At the HSE06-D3(BJ)//r²SCAN+rVV10 level, the etch step (*Si)(*SiH)SiH2 + H(g) → (*SiH)SiH3 + *Si• (H• breaking the Si-Si back bond; once the site has reacted with 1 H2) on slab of Si(110) whose top-layer atoms are each capped with one H (in-plane cell area of 1.25 nm²) (remark: its k-points omit Γ, so the gap may be too wide) shows a calculated gap between the highest occupied and lowest unoccupied levels of the thin slab before reaction, including surface states of 2.51 eV, a position of the slab's highest filled level prior to reaction, with the vacuum level set to zero of -5.56 eV, an energy of the lowest unoccupied state of the initial slab, referenced to vacuum of -3.05 eV and a calculated band gap of the thin slab with adsorbed products, including surface states of 1.51 eV.

At the HSE06-D3(BJ)//r²SCAN+rVV10 level, the etch step (*O)SiF3 + ClF3(g) → *OClF2 + SiF4(g) (ClF3 breaking the last Si-O back bond; once the site has reacted with 1 HF) on amorphous SiO2 with 4.1 F per nm² (at the Si that starts bonded to F at 1.56, F at 1.57, F at 1.57 and O at 1.61 Å, whose 1.61 Å bond breaks, 1.45 nm² cell) (remark: one edge is a state of the slab's back; one patch of a glass that a learned potential made; one site of one small amorphous model; the surface is metastable, as it has a lower form) shows a calculated gap between the highest occupied and lowest unoccupied levels of the thin slab before reaction, including surface states of 7.63 eV, a position of the slab's highest filled level prior to reaction, with the vacuum level set to zero of -9.85 eV, an energy of the lowest unoccupied state of the initial slab, referenced to vacuum of -2.22 eV and a calculated energy gap E$_g$ of the thin slab with its surface states at the transition state of 4.16 eV.